DFT results

When an O atom (in C2H6GaO3; bonded to 2 O) of the adsorbed product of the step O-GaMe2* + O3 → O-GaMe(CH2-OOOH)* (earlier: GaMe3 binds at O-H and loses Me as CH4) on silanol-terminated SiO<sub>2</sub> (α-cristobalite, (101) face) with 4.9 single ≡Si–OH sites per nm² (coverage = 0.61/nm2) is calculated with r²SCAN ΔSCF on r²SCAN+rVV10 geometries (remark: its lab check passed, but had no case like this; the product may have lower forms; less sure, as electrons probably drifted into a level that the hole pulls down), the O 1s XPS binding energy referred to the vacuum level of the surface before adsorption and calibrated to a single measured peak is 540.28 eV, the O 1s binding energy shift relative to the substrate peak is 2.31 eV and the final-state contribution to the O 1s core-level shift relative to the substrate peak is -0.62 eV.